DFT results

[RPBE//r²SCAN+rVV10] amorphous HfO2 with 6.7 F per nm², etch step *HfF4 + HCl(g) → *HfF4-Cl + H (on 1 O) (HCl splitting its H-Cl bond), at a site where one Hf atom starts bonded to O at 1.96, O at 2.03, O at 2.03, F at 2.16, F at 2.18, F at 2.25, F at 2.43 Å, 1.19 nm² cell (remark: not checked against measurements; one patch of a glass that a learned potential made; one site of one small amorphous model; the surface is metastable, as it has a lower form): adsorption energy before reaction (negative if bound) = -0.18 eV